{"formula": "SnTl2S2", "sg": "P-3m1", "xc": "r²SCAN+rVV10", "V/N [Å³ per atom]": 28}